{"compound": "AbBcA BaCcB-stacked bilayer In2S3 (α-In2Se3 structure) with the tetrahedral sides facing outward", "system": "under a normal load of 4 GPa, stacking sequence read from the bottom, uppercase = anion", "method": "LDA", "remark": "not checked against measurements; a layer's own planes slip at some shifts, so it may keep its form only by symmetry", "vertical separation between the closest atomic planes of neighboring layers [Å]": 2.386, "potential step ΔV (upper minus lower vacuum) [mV]": 38.1, "interlayer shear mode (SM) frequency for rigid layers [1/cm]": 27.2, "out-of-plane rigid-layer mode frequency [1/cm]": 46.2, "site-averaged interlayer electrostatic potential difference φ_upper − φ_lower [mV]": 36.8}
{"compound": "bilayer of boron phosphide on MoSSe (Se-Mo-S from the bottom) in AbA Ba stacking", "system": "site letters run upward, cations lowercase and anions uppercase, layers constrained to equal in-plane lattice constants", "method": "rev-vdW-DF2", "remark": "not checked against measurements; sensitive to the choice of valence shells", "vertical separation between the closest atomic planes of neighboring layers [Å]": 3.419}
{"compound": "bilayer of GaSe-type GaInSe2 (Se-Ga-In-Se from the bottom) on GaSe-type GaInSe2 (Se-In-Ga-Se from the bottom) in AbbA BccB stacking", "system": "stacking written from the bottom layer up, anion sites capitalized", "method": "LDA", "remark": "not checked against measurements", "vertical separation between the closest atomic planes of neighboring layers [Å]": 2.999, "potential step ΔV (upper minus lower vacuum) [mV]": -30.1, "interlayer shear mode (SM) frequency for rigid layers [1/cm]": 14.8, "out-of-plane rigid-layer mode frequency [1/cm]": 24.6, "site-averaged interlayer electrostatic potential difference φ_upper − φ_lower [mV]": -32.0}
{"compound": "bilayer WSSe with the S–S interface (Se–W–S/S–W–Se) and AbA BcB stacking", "system": "under a normal load of 8 GPa, stacking sequence read from the bottom, uppercase = anion", "method": "LDA", "remark": "not checked against measurements", "vertical separation between the closest atomic planes of neighboring layers [Å]": 2.449, "potential step ΔV (upper minus lower vacuum) [mV]": -188.1, "interlayer shear mode (SM) frequency for rigid layers [1/cm]": 33.1, "out-of-plane rigid-layer mode frequency [1/cm]": 57.5, "energy splitting of the two highest occupied bands at K [meV]": 215, "site-averaged interlayer electrostatic potential difference φ_upper − φ_lower [mV]": -187.1}